Calculated properties

According to r2SCAN meta-GGA, the interface between crystalline AgIr and HfO2, with 2 interfacial O atoms per nm² (remark: a learned potential made the glass; this method failed its lab check) has an effective gate work function φm,eff of 5.201 eV.